Computed values

Sc2C (P-3m1), Ge substituting for C, 5.56% Ge by optB86b-vdW => DOS within ~0.4 eV of E<sub>F</sub> 0.866 states/eV per atom
scandium rhodium cobalt carbide (ScRh<sub>2</sub>CoC) (P4/mmm), iridium at the rhodium position, 1 in every 12 substituted by r2SCAN+SOC => DOS within ~0.4 eV of E<sub>F</sub> 0.398 states/eV per atom
Ba5Ga2Al3Sn (P-6m2), Cu substituting for Ga, 1 in 6 by HISS => DOS within ~0.4 eV of E<sub>F</sub> 0.280 states/eV per atom
Ca-Sc-In compound CaSc<sub>2</sub>In<sub>9</sub> (P4/mmm) by HSE06 hybrid DFT => DOS within ~0.4 eV of E<sub>F</sub> 0.402 states/eV per atom
D024 TiPt<sub>3</sub> (P6<sub>3</sub>/mmc), gold at the platinum position (site 1 of 2), 8.33% Au doping by DFT (PBEsol) => DOS within ~0.4 eV of E<sub>F</sub> 0.610 states/eV per atom
Zr-Ag-Au-Zn compound Zr<sub>2</sub>AgAuZn<sub>4</sub> (Amm2) by SG4 => DOS within ~0.4 eV of E<sub>F</sub> 0.495 states/eV per atom
Lu-Ni-Cd compound LuNi<sub>4</sub>Cd (F-43m), neutral lutetium-site vacancy, supercell of 24 atoms by MGGAC => DOS within ~0.4 eV of E<sub>F</sub> 0.959 states/eV per atom
Ti2Mn3Si (P63/mmc), neutral Si vacancy, 36-atom cell by HSE03 => DOS within ~0.4 eV of E<sub>F</sub> 0.653 states/eV per atom
CuAl2-type Ta<sub>2</sub>Ni, lithium at the nickel position, 1 in every 8 substituted by r2SCAN+rVV10 => DOS within ~0.4 eV of E<sub>F</sub> 0.880 states/eV per atom
iron cobalt boride (Fe<sub>5</sub>Co<sub>3</sub>B<sub>8</sub>) (Pmm2), carbon at the boron position (site 6 of 8), 12.5% C doping by DFT (PBEsol) (remark: doubtful: the cells may be in different spin or electronic states, so their differences needn't come from the stated change) => DOS within ~0.4 eV of E<sub>F</sub> 0.666 states/eV per atom, spin polarization near the Fermi level -19.23 %, total magnetic moment per cell 2.75 μB
Ru-Cu-Sn compound RuCuSn<sub>4</sub> (Fmmm), cadmium at the tin position, 1 in every 16 substituted by DFT (PBEsol) => DOS within ~0.4 eV of E<sub>F</sub> 0.412 states/eV per atom
cobalt palladium silicide (CoPd<sub>3</sub>Si<sub>4</sub>) (Pm), arsenic at the silicon position (site 4 of 4), 1 in every 16 substituted by r2SCAN+rVV10+SOC => DOS within ~0.4 eV of E<sub>F</sub> 0.276 states/eV per atom
barium aluminum telluride (Ba<sub>2</sub>AlTe<sub>4</sub>) (P2<sub>1</sub>/m) by DFT-LDA (remark: doubtful) => DOS within ~0.4 eV of E<sub>F</sub> 0.044 states/eV per atom
Ti-Co-Al compound Ti<sub>2</sub>Co<sub>4</sub>Al<sub>3</sub> (P-3m1) by DFT-LDA => DOS within ~0.4 eV of E<sub>F</sub> 0.891 states/eV per atom, highest spin magnetic moment among all atomic sites 0.000 μB
magnesium tin indium selenide (MgSnIn<sub>4</sub>Se<sub>8</sub>) (R3m), neutral indium-site vacancy (6-fold site), supercell of 28 atoms by DFT (PBEsol) => DOS within ~0.4 eV of E<sub>F</sub> 0.158 states/eV per atom
Ta-W compound Ta<sub>2</sub>W<sub>5</sub> (R-3m) by r2SCAN+SOC => DOS within ~0.4 eV of E<sub>F</sub> 0.393 states/eV per atom
titanium molybdenum ruthenium nitride (TiMo<sub>2</sub>RuN<sub>4</sub>) (P-3m1), fluorine at the nitrogen position (next to 3 Mo and 3 Ru), 1 in every 16 substituted by HISS => DOS within ~0.4 eV of E<sub>F</sub> 0.269 states/eV per atom
Cr3Si-type Nb<sub>3</sub>Al, lithium at the aluminum position, 12.5% Li doping by DFT (PBEsol) => DOS within ~0.4 eV of E<sub>F</sub> 1.263 states/eV per atom
PdNi<sub>3</sub>GeSi<sub>3</sub> (Pm) by HSE06 hybrid DFT => DOS within ~0.4 eV of E<sub>F</sub> 0.232 states/eV per atom
Pd-Zn-In compound Pd<sub>6</sub>ZnIn<sub>5</sub> (C2/m) by DFT-LDA => DOS within ~0.4 eV of E<sub>F</sub> 0.347 states/eV per atom
Pt-Ni-Cu-Al compound Pt<sub>2</sub>NiCuAl<sub>2</sub> (R3m), neutral aluminum-site vacancy (site 1 of 2), supercell of 24 atoms by DFT (PBEsol) => DOS within ~0.4 eV of E<sub>F</sub> 0.652 states/eV per atom
calcium aluminum silicide (CaAl<sub>2</sub>Si<sub>2</sub>) (P6<sub>3</sub>/mmc), arsenic at the silicon position, 1 in every 12 substituted by SOGGA => DOS within ~0.4 eV of E<sub>F</sub> 0.205 states/eV per atom
platinum sulfide (Pt<sub>2</sub>S<sub>3</sub>) (R-3m) by r2SCAN+rVV10 => DOS within ~0.4 eV of E<sub>F</sub> 0.241 states/eV per atom
Fe2Co3 (P-6m2), Ir substituting for Co (site 4 of 4), 16.7% Ir by rMS-RPBEl => DOS within ~0.4 eV of E<sub>F</sub> 1.059 states/eV per atom, spin polarization near the Fermi level -54.72 %, total magnetic moment per cell 19.39 μB, highest spin magnetic moment among all atomic sites 2.696 μB
6H-BaFeO<sub>3</sub>, manganese at the iron position (site 2 of 2), 1 in every 6 substituted by DFT (PBEsol) => DOS within ~0.4 eV of E<sub>F</sub> 0.303 states/eV per atom, spin polarization near the Fermi level -2.81 %, total magnetic moment per cell 20.84 μB, highest spin magnetic moment among all atomic sites 3.517 μB
uranium arsenide (U<sub>3</sub>As<sub>4</sub>) (I-43d), neutral carbon interstitial, supercell of 28 atoms by HSE06 hybrid DFT => DOS within ~0.4 eV of E<sub>F</sub> 0.200 states/eV per atom, spin polarization near the Fermi level 70.17 %, total magnetic moment per cell 22 μB, highest spin magnetic moment among all atomic sites 1.859 μB
Co-Ni-Pt-Al compound Co<sub>10</sub>NiPtAl<sub>4</sub> (Imm2) by N12 => DOS within ~0.4 eV of E<sub>F</sub> 1.293 states/eV per atom, spin polarization near the Fermi level -57.61 %, highest spin magnetic moment among all atomic sites 1.266 μB
La-Y-Ru-Zn compound LaYRu<sub>2</sub>Zn (Imm2), neutral antisite ruthenium on the lanthanum sublattice, supercell of 30 atoms by BEEF-vdW => DOS within ~0.4 eV of E<sub>F</sub> 0.781 states/eV per atom
copper gallium aluminum oxide (CuGa<sub>4</sub>AlO<sub>8</sub>) (F-43m), neutral antisite aluminum on the gallium sublattice, supercell of 28 atoms by HSE06 hybrid DFT => DOS within ~0.4 eV of E<sub>F</sub> 0.020 states/eV per atom
Sc-Pd-Zn compound Sc<sub>3</sub>Pd<sub>2</sub>Zn<sub>7</sub> (C2/m) by r2SCAN meta-GGA => DOS within ~0.4 eV of E<sub>F</sub> 0.687 states/eV per atom
MnIr2Co (P4/mmm) by DFT-LDA (remark: doubtful) => DOS within ~0.4 eV of E<sub>F</sub> 1.228 states/eV per atom, spin polarization near the Fermi level 43.24 %, highest spin magnetic moment among all atomic sites 2.649 μB
4H-Ag (P63/mmc), Li substituting for Ag (site 2 of 2), 1 in 36 by DFT (PBEsol) => DOS within ~0.4 eV of E<sub>F</sub> 0.281 states/eV per atom